{"compound": "trigonal NaLiSrSe2", "space_group": "P3m1, no. 156", "method": "AM05", "excess enthalpy over a mechanical mixture of P-3m1 Li2SrSe2 and P-3m1 Na2SrSe2 [meV per atom]": 29.07}